DFT results

## monoclinic hafnium(IV) oxide, Y–Mg complex (Y(Hf)–Mg(Hf)), charge 0, spin 1/2, about C1 symmetry, nucleus: Y with 7 O at 2.16 to 2.39 Å, part of the defect, 3.23 Å from the atom with the most spin
r2SCAN on HSE06 geometries results
remark: the isotropic part lacks core polarization
isotropic hyperfine constant a of yttrium-89: -0.23 MHz
Y-89 axial HFCC b (A∥ = a_iso + 2b): -0.75 MHz

## hafnium zirconate (HfZrO4) in Pc, #7, Y–N complex (Y(Zr)–N(O)), polar orthorhombic phase, Hf and Zr in alternate (001) planes, charge +1, spin 1/2, on the O site with 2 Hf and 1 Zr at a mean 2.11 Å, about C1 symmetry, nucleus: Y with 7 O at 2.15 to 3.02 Å and 1 N at 2.62 Å, part of the defect, 2.62 Å from the atom with the most spin
r2SCAN on HSE06 geometries results
remark: the isotropic part lacks core polarization
isotropic hyperfine constant a of yttrium-89: -16.2 MHz
Y-89 axial HFCC b (A∥ = a_iso + 2b): -3.15 MHz

## w-aluminium nitride, Y at the Al position (Y(Al)), charge +1, spin 1/2, about Cs symmetry, nucleus: Y with 5 N at 2.14 to 2.84 Å, part of the defect, 2.21 Å from the atom with the most spin
PBEsol on HSE06 geometries results
remark: the isotropic part lacks core polarization
isotropic hyperfine constant a of yttrium-89: 10.6 MHz
Y-89 axial HFCC b (A∥ = a_iso + 2b): -12.0 MHz

## bixbyite yttrium sesquioxide, H–Hf complex (H(i)–Hf(Y)), charge -1, spin 1/2, on the Y site with 6 O at a mean 2.28 Å, about C1 symmetry, nucleus: Y with 6 O at 2.24 to 2.39 Å, 3.81 Å from the atom with the most spin
PBEsol on HSE06 geometries results
remark: hardly checked against measurements for such a metal; the orbital term is left out, and may be large; the isotropic part lacks core polarization
isotropic hyperfine constant a of yttrium-89: -23.5 MHz
Y-89 axial HFCC b (A∥ = a_iso + 2b): -2.42 MHz